Relaxed structures from a DFT study of these cases:
- an O vacancy with added 2 F near the interface of amorphous HfO2 on amorphous SiO2
- an O vacancy near the interface of amorphous HfO2 on amorphous SiO2

They can include metastable forms and reference structures, such as a clean host or a free molecule. Learned potentials proposed many of the starting structures, and made any amorphous part.

A periodic cell (F2Hf40O149Si35), relaxed in HSE06:
226
Lattice="11 0 0 0 11 0 0 0 24.3671" pbc="T T T"
O 7.033 3.669 0.072
Si 8.004 2.367 0.188
Hf 8.053 7.342 0.192
Hf 3.369 10.777 0.202
O 1.232 3.269 0.547
O 0.891 8.755 0.659
O 7.056 1.248 0.929
Hf 4.369 7.606 0.871
O 9.317 2.795 1.078
Hf 10.604 4.593 1.146
O 6.276 8.026 1.234
O 1.717 0.291 1.279
O 9.039 8.693 1.44
Hf 10.884 10.477 1.446
O 8.732 5.799 1.501
Hf 7.285 10.086 1.494
O 4.049 0.921 1.844
O 3.548 9.319 1.816
O 9.027 0.131 2.018
Hf 2.301 2.136 2.052
O 0.659 5.87 2.259
O 3.47 6.715 2.429
O 4.176 3.397 2.523
Hf 5.677 1.968 2.72
O 0.159 1.364 2.865
O 5.888 10.829 2.939
O 7.402 3.023 2.979
O 0.212 9.177 3.03
Hf 9.248 1.88 3.117
Hf 1.633 7.637 3.147
O 9.841 4.11 3.224
Hf 7.935 4.973 3.243
O 7.559 9.152 3.336
O 1.514 3.458 3.376
Hf 9.365 8.336 3.445
Hf 3.765 10.469 3.462
O 6.014 5.513 3.641
Hf 4.029 5.117 3.672
O 2.571 1.029 3.887
Hf 0.412 5.012 4.296
O 2.801 8.752 4.338
O 8.193 0.609 4.404
O 8.397 6.689 4.352
O 10.948 7.128 4.388
O 2.218 6.007 4.54
O 5.339 1.715 4.64
Hf 6.717 10.092 4.888
Hf 1.154 2 4.973
O 4.736 10.117 5.147
O 10.011 2.317 5.178
O 3.867 3.904 5.305
O 7.683 4.429 5.441
O 9.325 9.12 5.384
O 6.214 8.146 5.466
O 0.296 0.185 5.611
O 4.501 6.26 5.561
Hf 6.566 6.206 5.713
O 1.271 3.917 5.776
O 10.194 5.297 5.987
Hf 4.145 8.312 6.045
Hf 9.225 0.4 6.114
Hf 9.814 7.264 6.2
Hf 4.423 2.243 6.346
O 2.423 1.713 6.583
Hf 9.13 3.619 6.591
Hf 2.74 5.146 6.597
O 7.389 10.619 6.756
O 2.809 9.548 6.99
O 8.066 6.769 7.079
Hf 0.9 10.036 7.072
O 8.335 1.869 7.163
O 0.399 8.052 7.179
O 4.887 0.531 7.416
O 3.171 6.983 7.487
O 5.867 2.869 7.659
O 5.035 8.79 7.829
O 3.39 3.74 7.95
O 10.069 10.655 7.894
O 0.048 3.075 7.96
O 1.204 5.556 8.009
O 5.82 5.773 8.074
Hf 6.725 0.948 8.24
O 1.769 0.08 8.502
O 8.822 4.279 8.477
Hf 1.806 2.139 8.6
Hf 3.771 10.404 8.714
Hf 1.622 7.428 8.8
Hf 7.756 6.034 8.972
Hf 10.832 4.642 9.213
Hf 5.069 3.995 9.261
O 9.762 6.494 9.301
Hf 4.858 7.432 9.256
O 3.542 1.471 9.464
O 3.125 8.557 9.569
O 6.037 10.487 9.573
O 8.436 1.108 9.685
O 0.362 8.987 9.671
O 6.886 7.624 9.779
Hf 10.113 10.857 9.863
O 3.811 5.814 9.96
O 0.478 1.352 10.054
O 5.994 2.209 10.118
O 6.865 4.617 10.186
O 1.418 3.661 10.292
O 1.06 6.329 10.511
Hf 7.937 2.896 10.609
O 8.995 9.3 10.676
O 9.857 3.618 10.864
Hf 10.341 7.701 10.906
Hf 6.97 9.395 10.95
O 3.986 3.641 11.081
O 5.051 8.367 11.251
O 3.787 10.625 11.299
Hf 4.266 1.65 11.369
Hf 2.605 5.098 11.408
Hf 0.283 2.494 11.691
F 10.106 0.775 11.905
O 8.949 6.622 11.95
Si 4.119 9.327 12.182
O 7.234 10.9 12.167
O 2.308 1.774 12.326
O 7.775 2.461 12.472
O 0.283 8.007 12.588
O 5.386 1.569 12.988
O 0.891 4.099 12.961
O 7.21 8.192 12.989
O 2.893 8.671 13.02
Si 6.952 1.193 13.076
O 3.382 5.869 13.067
Si 8.348 7.055 13.356
O 5.149 9.724 13.41
Si 1.961 1.324 13.829
F 0.38 1.739 13.858
Si 0.004 7.599 14.106
Si 6.106 8.656 14.137
O 1.883 10.779 14.061
O 7.68 5.856 14.204
O 9.555 4.071 14.306
O 9.412 7.794 14.347
Si 0.143 4.504 14.37
Si 4.261 6.031 14.399
O 5.299 7.295 14.41
Si 2.284 9.264 14.405
O 0.359 6.083 14.487
O 7.46 0.898 14.584
O 5.016 4.611 14.644
O 2.792 2.128 14.896
O 0.977 8.535 14.987
Si 8.354 4.749 15.179
O 6.986 9.371 15.297
O 3.368 9.298 15.597
O 0.661 3.842 15.751
O 7.17 3.82 15.804
O 3.431 6.295 15.785
Si 7.622 10.825 15.753
Si 5.556 3.92 16.009
O 4.899 2.464 16.317
O 9.159 10.864 16.301
Si 3.362 1.998 16.415
O 9.127 5.44 16.419
O 0.239 1.441 16.818
O 3.053 0.514 16.928
O 6.767 0.28 17.036
Si 0.83 2.951 17.083
Si 3.325 9.942 17.076
Si 4.179 6.221 17.227
O 2.43 2.93 17.348
O 5.025 4.828 17.258
O 5.306 7.359 17.443
Si 9.967 0.655 17.471
O 4.724 9.848 17.79
Si 8.929 5.734 17.986
O 2.327 9.095 18.012
O 9.108 1.816 18.237
O 7.628 6.599 18.195
Si 6.14 10.396 18.208
O 0.104 3.487 18.428
O 3.087 6.512 18.38
O 10.198 6.544 18.544
O 6.996 9.066 18.549
Si 6.436 7.548 18.584
O 10.401 10.62 18.638
O 8.674 4.355 18.779
Si 9.646 3.114 19.058
Si 2.587 7.9 19.086
O 5.979 0.311 19.502
O 1.21 7.608 19.803
Si 10.667 7.237 19.918
O 5.902 7.138 20.055
Si 9.9 10.216 20.132
O 3.645 8.397 20.22
O 9.863 8.609 20.23
O 8.424 10.791 20.416
Si 7.025 0.531 20.691
O 9.663 2.88 20.67
O 7.201 2.114 20.83
O 10.477 6.184 21.134
Si 4.732 7.561 21.092
O 10.895 10.879 21.224
Si 8.363 2.873 21.648
O 3.951 6.273 21.674
O 7.822 4.341 22.026
O 6.356 10.946 22.021
O 5.437 8.477 22.247
O 1.011 1.862 22.593
Si 0.438 0.33 22.67
O 2.607 4.112 22.747
O 5.215 4.229 22.654
Si 10.657 6.585 22.695
O 1.011 7.528 22.694
Si 3.887 5.143 22.85
O 8.568 2.059 23.048
Si 6.178 9.709 23.008
O 1.736 10.283 22.983
Si 6.692 4.63 23.164
O 9.412 7.445 23.173
Si 1.994 2.806 23.494
O 6.77 6.151 23.608
Si 1.609 8.691 23.602
O 10.771 5.324 23.705
O 3.214 8.622 23.83
O 7.538 9.326 23.792
O 10.48 0.047 23.906
O 3.135 1.814 24.078
O 3.931 5.928 24.248
O 5.309 10.26 24.271

A periodic cell (F2Hf40O149Si35), relaxed in HSE06:
226
Lattice="11 0 0 0 11 0 0 0 24.3671" pbc="T T T"
O 6.987 3.72 0.079
Si 7.936 2.4 0.197
Hf 8.04 7.374 0.159
Hf 3.323 10.79 0.205
O 1.207 3.266 0.546
O 0.767 8.777 0.536
O 6.977 1.283 0.934
Hf 4.341 7.631 0.902
O 9.264 2.841 1.061
Hf 10.597 4.627 1.133
O 1.67 0.254 1.25
O 6.257 8.029 1.246
O 9.011 8.737 1.407
Hf 10.815 10.457 1.37
O 8.737 5.842 1.474
Hf 7.242 10.098 1.491
O 3.972 0.919 1.869
O 3.43 9.279 1.887
O 8.981 0.169 1.955
Hf 2.192 2.094 2.069
O 0.681 5.864 2.257
O 3.474 6.729 2.475
O 4.163 3.404 2.554
O 0.141 1.395 2.746
Hf 5.628 1.974 2.738
O 5.81 10.811 2.925
O 7.365 3.03 2.962
O 0.207 9.155 2.965
Hf 9.248 1.902 3.067
O 9.827 4.139 3.198
Hf 7.911 4.97 3.183
Hf 1.647 7.645 3.191
O 7.566 9.203 3.334
O 1.493 3.433 3.424
Hf 9.358 8.324 3.404
Hf 3.695 10.472 3.491
O 6.006 5.552 3.592
Hf 4.035 5.112 3.699
O 2.51 1.02 3.912
Hf 0.423 5.011 4.295
O 8.357 6.702 4.315
O 8.175 0.635 4.351
O 10.935 7.117 4.362
O 2.676 8.793 4.491
O 2.231 5.995 4.563
O 5.333 1.675 4.67
Hf 6.64 10.164 4.844
Hf 1.169 2.027 5.047
O 10.033 2.336 5.12
O 4.652 10.147 5.188
O 3.886 3.881 5.329
O 9.376 9.1 5.312
O 7.648 4.443 5.376
O 6.171 8.215 5.415
O 0.273 0.191 5.51
O 4.551 6.268 5.589
Hf 6.607 6.284 5.619
O 1.278 3.937 5.823
O 10.181 5.302 5.939
Hf 9.218 0.37 6.039
Hf 4.138 8.33 6.115
Hf 9.806 7.272 6.19
Hf 4.43 2.222 6.412
Hf 9.088 3.631 6.493
O 2.424 1.679 6.649
Hf 2.769 5.112 6.638
O 7.343 10.662 6.68
Hf 0.889 9.953 6.889
O 8.419 1.846 7.147
O 8.045 6.785 7.07
O 0.44 7.973 7.134
O 2.815 9.626 7.252
O 3.148 6.994 7.432
O 4.927 0.537 7.506
O 5.949 2.857 7.655
O 9.894 10.288 7.682
O 5.108 8.692 7.866
O 0.041 3.02 7.991
O 3.473 3.689 7.973
O 1.258 5.53 8.051
Hf 6.819 0.966 8.234
O 5.85 5.751 8.229
O 8.913 4.39 8.302
O 1.049 0.209 8.37
Hf 1.697 2.076 8.671
Hf 1.69 7.436 8.797
Hf 4.027 10.309 8.874
Hf 7.815 5.983 8.997
Hf 10.817 4.646 9.181
Hf 5.179 3.976 9.275
O 9.795 6.51 9.343
Hf 4.98 7.383 9.369
O 3.358 1.212 9.489
O 6.099 10.398 9.543
O 8.473 1.013 9.642
O 3.231 8.481 9.643
O 0.442 8.939 9.643
Hf 10.276 10.769 9.567
O 7.01 7.616 9.852
O 3.874 5.797 9.989
O 5.971 2.104 10.126
O 7.038 4.442 10.161
O 1.374 3.653 10.304
O 0.426 1.251 10.351
O 1.123 6.342 10.527
O 9.14 9.382 10.707
Hf 7.964 2.667 10.848
O 9.784 3.717 10.811
Hf 10.414 7.703 10.934
O 3.986 3.589 10.995
Hf 7.117 9.435 10.976
Hf 4.211 1.617 11.349
O 5.191 8.349 11.313
O 3.883 10.547 11.263
Hf 2.626 5.082 11.375
Hf 0.195 2.62 11.758
O 9.002 6.681 11.993
O 7.123 0.059 12.111
F 9.519 1.541 12.072
Si 4.215 9.291 12.21
O 2.316 1.839 12.314
O 0.358 7.977 12.622
O 7.307 2.629 12.665
O 0.893 4.132 13.041
O 3.412 5.85 13.027
O 7.295 8.278 13.041
O 2.973 8.64 13.027
O 5.096 1.427 13.101
Si 6.693 1.213 13.172
Si 8.411 7.111 13.401
O 5.197 9.726 13.459
Si 1.999 1.344 13.802
F 0.389 1.655 13.819
O 2.022 10.791 14.009
Si 0.066 7.621 14.15
O 7.711 5.919 14.234
Si 6.14 8.646 14.181
O 9.556 4.103 14.319
Si 0.144 4.537 14.443
Si 4.276 6.024 14.367
O 5.338 7.271 14.373
O 9.477 7.844 14.389
Si 2.367 9.274 14.396
O 7.28 0.847 14.627
O 5.014 4.602 14.629
O 0.384 6.111 14.589
O 2.731 2.181 14.918
O 1.042 8.586 14.992
Si 8.345 4.771 15.189
O 6.976 9.33 15.39
O 3.436 9.292 15.603
O 3.432 6.314 15.739
O 0.626 3.843 15.816
O 7.157 3.845 15.809
Si 7.565 10.815 15.807
Si 5.541 3.929 16.004
O 4.883 2.472 16.311
O 9.121 10.924 16.275
Si 3.343 2.01 16.413
O 9.118 5.438 16.44
O 3.049 0.514 16.892
O 0.225 1.435 16.861
O 6.756 0.266 17.119
Si 0.821 2.941 17.134
Si 3.323 9.948 17.073
O 4.991 4.843 17.241
Si 4.145 6.235 17.199
O 2.423 2.918 17.385
O 5.265 7.374 17.447
Si 9.923 0.672 17.479
O 4.687 9.858 17.851
Si 8.894 5.742 18
O 2.291 9.105 17.977
O 7.566 6.571 18.189
O 9.082 1.839 18.254
O 3.031 6.521 18.334
Si 6.108 10.381 18.278
O 0.102 3.477 18.484
O 10.142 6.59 18.541
Si 6.389 7.531 18.6
O 6.958 9.046 18.606
O 10.3 10.6 18.629
O 8.671 4.372 18.813
Si 9.632 3.122 19.09
Si 2.544 7.908 19.051
O 5.928 0.289 19.572
O 1.167 7.633 19.771
Si 10.629 7.26 19.917
O 5.847 7.107 20.064
Si 9.845 10.228 20.143
O 3.603 8.395 20.188
O 9.825 8.623 20.268
O 8.375 10.796 20.479
Si 6.979 0.549 20.746
O 9.63 2.879 20.7
O 7.16 2.136 20.83
O 10.455 6.186 21.117
Si 4.68 7.575 21.085
O 10.88 10.919 21.178
Si 8.319 2.888 21.659
O 3.89 6.311 21.7
O 7.793 4.363 22.027
O 6.299 0.009 22.093
O 5.384 8.525 22.216
Si 0.43 0.365 22.624
O 1.001 1.897 22.561
O 5.184 4.271 22.649
O 1.024 7.534 22.625
Si 10.663 6.6 22.673
O 2.587 4.136 22.773
Si 3.855 5.176 22.87
O 1.724 10.309 22.928
Si 6.124 9.725 23.022
O 8.491 2.072 23.06
Si 6.661 4.668 23.157
O 9.419 7.458 23.162
Si 1.977 2.816 23.492
Si 1.575 8.717 23.542
O 6.749 6.196 23.578
O 10.787 5.347 23.692
O 10.457 0.097 23.849
O 7.497 9.335 23.775
O 3.169 8.651 23.856
O 3.108 1.799 24.053
O 3.914 5.957 24.272
O 5.268 10.218 24.325
